First-principles data

| formula | system | theory | remark | result |
|---|---|---|---|---|
| Ge(001) surface with a 2×1 surface unit cell and Cl termination | neutral B atom on Ge's site, 1.28 nm² cell | rev-vdW-DF2//r²SCAN+rVV10 | r2SCAN+rVV10 missed its lab check | ΔE$_{seg}$ (L9 → L6), <0 favourable -0.01 eV; segregation energy from the ninth atomic layer to the top atomic layer, with that site's Cl gone to the gas as ½ Cl2 (negative if favourable) 2.33 eV |
| H-terminated Si(001)-(2×1) slab with both in-plane lattice constants changed by −1.5% | neutral Sb atom on Si's site, 2.29 nm² cell | HSE06-D3(BJ)//r²SCAN+rVV10 | r2SCAN+rVV10 missed its lab check; a state is metallic, and so sensitive to the k-mesh; its electronic state is in doubt | segregation energy from the ninth atomic layer to the sixth atomic layer (negative if favourable) 0.02 eV; segregation energy from the ninth atomic layer to the top atomic layer, with that site's H gone to the gas as ½ H2 (negative if favourable) -1.26 eV |
| Si(001) surface with a 2×1 surface unit cell and H termination | neutral C atom on Si's site, 2.36 nm² cell | r²SCAN+rVV10 | this method missed its lab check | ΔE$_{seg}$ (L9 → L6), <0 favourable -0.03 eV |
| Ge(001) surface with a 2×1 surface unit cell and Cl termination | neutral P atom on Ge's site, 1.28 nm² cell | RPBE//r²SCAN+rVV10 | r2SCAN+rVV10 missed its lab check | ΔE$_{seg}$ (L9 → L6), <0 favourable -0.11 eV; segregation energy from the ninth atomic layer to the top atomic layer, with that site's Cl gone to the gas as ½ Cl2 (negative if favourable) 0.39 eV |